- a stack of MoSe2, WSe2 and WSe2 (bottom to top) in AbA BaB AcA stacking, sites lettered from the bottom, anions in capitals, strained to a common lattice: r2SCAN+rVV10 (remark: not checked against measurements) interlayer distance between the facing atomic planes of layers 1 and 2 from the bottom 3.260 angstrom, interlayer distance between the facing atomic planes of layers 2 and 3 from the bottom 3.281 angstrom
- aqueous oxidation of the Si-Si bond of SiH2(OH)-Si(GeH3)3 (a cluster model of SiGe) by peracetic acid, 3 further explicit waters, etchant at 1 mol/L, multistep oxidation: ωB97M-V/SMD//B3LYP-D4 (remark: this method missed its lab check) electronic energy ΔE of the prereaction complex referenced to the free reactants -40.3 kJ/mol, electronic energy of TS1 (Si–O bond formation and 2 H transfers) relative to the separated reactants -4.6 kJ/mol, electronic energy of the adduct intermediate relative to the separated reactants -7.9 kJ/mol, electronic energy of the second transition state relative to the separated reactants (Si-O forms, Si-Si breaks and O-O breaks) 8.5 kJ/mol, product complex (PC) electronic energy relative to infinitely separated reactants -564.8 kJ/mol
- LaRhIn$_{2}$ (space group Cmcm), r2SCAN structure, axes a < c < b: PBEsol + Boltzmann transport with a constant mean free path (remark: the same calculation in r2SCAN missed its lab check) apparent carrier density 1/(e·abs(⟨R$_{H}$⟩)) at 295 K 3.86 ×10²² cm⁻³, Hall mobility μ$_{H}$ at 295 K per nanometer of mean free path 0.837 cm²/(V s)
- inward diffusion of H at the Rh(111) surface, the most weakly bound atom of an adsorbed layer of 10.6 H atoms/nm² (6 per cell), with the others left on the surface, from its most stable site up to 2.15 Å deep to that 2.15 to 4.3 Å deep, no tunneling: rev-vdW-DF2 + harmonic transition-state theory (remark: not checked against measurements) log₁₀ rate constant (s⁻¹) at 200 °C 6.6, log₁₀ rate constant (s⁻¹) at 300 °C 7.7, log₁₀ rate constant (s⁻¹) at 400 °C 8.5